Computed values

According to MS2, ordered MoS0.5Se1.5 (space group P3m1) (remark: doubtful: it includes the strain energy of another functional's geometry) has a total-energy difference E − E(ordered P-6m2) of -1.793 meV/atom. At the PET-OMat-S+D3(BJ) (machine-learned potential) level, WSSe (space group P-3m1) (ordered, space group P-3m1, 0% unlike pairs) shows a total-energy difference E − E(ordered P-6m2) of 0.592 meV/atom.